Computed values

compound & symmetry & case & method & result \\
\hline
CdSnCl6 & R-3 & - & HSE06 hybrid DFT & elastic constant C33 52.73 GPa; elastic constant C44 16.07 GPa; Poisson's ratio ν_H in the Hill approximation 0.253; longitudinal sound speed in the polycrystalline material 3.377 km/s; isotropic aggregate V_S 1.941 km/s; elastic Debye temperature θ_D 217.8 K \\
γ′-tetracobalt nitride & - & at 16 gigapascals & vdW-DF2 & volume per atom 10.3 Å3/atom \\
Fe2Al & P-3m1 & - & r2SCAN meta-GGA & electronic density of states near the Fermi level (within about 0.2 eV) 0.365 states/eV per atom; Fermi-surface average of v_F 6.001 10⁵ m/s; DOS spin polarization near E_F -13.16 %; Hill-averaged shear modulus G_H 83.73 GPa; aggregate Young's modulus Y (VRH) 212.8 GPa; elastic constant C11 302.8 GPa \\
PbMg2ZnSe4 & Pm & on the lattice of PbCd2ZnSe4 & r2SCAN meta-GGA & mean NN distance 2.587 Å; mean Mg-site bond distance (CN = 4) 2.650 Å \\
SnAs2O7 & P63/m & - & SevenNet-0+D3(BJ) (machine-learned potential) & volume per atom 15.5 Å3/atom \\
C2H8BrNOGe & P-1 & at 4.5 gigapascals & DD-r2SCANH & theoretical bandgap energy 6.41 eV \\
Co6Sn5Al & Cmmm & - & MACE-MPA-0 (machine-learned potential) & Hill-averaged shear modulus G_H 32.34 GPa; aggregate Young's modulus Y (VRH) 89.44 GPa; Poisson's ratio ν_H in the Hill approximation 0.383; longitudinal sound speed in the polycrystalline material 4.299 km/s; isotropic aggregate V_S 1.871 km/s; elastic Debye temperature θ_D 257.5 K \\
C2H6Hg2O6S2 & C2/c & - & rVV10 & volume per atom 12.7 Å3/atom \\
rhodium & - & +1.2% [111] uniaxial strain & GFN1-xTB (tight binding) & strain energy 1.746 meV per atom; uniaxial normal stress (compression negative) 2.857 GPa \\
Ir3Ge & Fm-3m & - & GGA-PBEsol & enthalpy of formation 0.37 eV atom⁻¹ \\
CeAuOS & Cmme & sheared by +5.4% between the [010] and [001] axes & GGA-PBEsol & net spin moment 0.21 μ_B/atom \\
Li3CeSb2 & P-3m1 & sheared by +3.6% between the [11-20] and [1-100] axes & r2SCAN meta-GGA & photon energy at which the absorption coefficient reaches 10 μm⁻¹ 1.367 eV; reflectance at 589 nm 40.99 %; RI at 589 nm 3.815; Im(ñ) at 589 nm 1.636; RI at 193 nm 1.114; Im(ñ) at 193 nm 2.304 \\